Simulation summary

## In2AlAsSb2 in Pm, neutral Al vacancy (next to 2 As and 2 Sb), 24-atom cell
PBEsol results
calculated gap between filled and empty levels: 0.000 eV

## Mg-Zn-Ga compound MgZnGa in No. 12
r²SCAN results
energy of formation: -0.12 eV/atom

## In5Te2Se2S in No. 160, substitutional Cl on the S site, 1-in-4 replacement
HSE06 results
remark: doubtful
substitution energy: -0.41 eV

## RbEuS2 (rubidium europium sulfide) in No. 166
r²SCAN results
density of states within about 0.4 eV of the Fermi level: 0.552 states/eV per atom
spin polarisation near the Fermi level: 93.94 %
largest spin moment on one atom: 6.371 μB

## V2Sc2GeSi in No. 99, substitutional Ga on the Ge site, 1-in-4 replacement
r²SCAN results
substitution energy: 0.91 eV

## Sc-Ir-Pt compound Sc6Ir5Pt in No. 65, neutral Sc on the Ir site (site 1 of 3), simulation box of 36 atoms
r²SCAN results
mean outward shift of the defect site's first shell of neighbours: 0.024 Å
largest shift of a host atom: 0.154 Å

## Ca-Zn-Sn compound Ca4Zn3Sn in No. 166
PET-MAD-S 1.6 (machine-learned potential) results
shear modulus (Hill average): 23.14 GPa
Young's modulus (Hill average): 56.93 GPa
elastic constant C11: 74.76 GPa
elastic constant C12: 21.01 GPa
elastic constant C13: 14.52 GPa
elastic constant C33: 67.51 GPa

## Ti5GeSi2 in No. 69, substitutional Sn on the Si site, 1-in-8 replacement
PET-OMat-S (machine-learned potential) results
substitution energy: 1.88 eV

## zirconium monotelluride (ZrTe), (110) thin film, ~10 Å thick, outermost Te replaced by Se
LDA results
work function: 3.99 eV

## CsHg2TlTe3Se in P1
r²SCAN results
density: 6.119 g/cm³
mean distance to the nearest neighbour: 2.771 Å
lattice constant a: 7.318 Å
lattice constant b: 7.557 Å
lattice constant c: 7.623 Å
mean distance from Te to its 2 nearest neighbours: 2.770 Å

## BaNb7O9 (barium niobium oxide) in No. 123, substitutional C on the O site (site 1 of 4), 1-in-18 replacement
r²SCAN results
substitution energy: 5.87 eV

## GaIn3AsSb3 in No. 160, (11-20) surface, 8.9 Å slab
HSE06 results
calculated band gap: 1.32 eV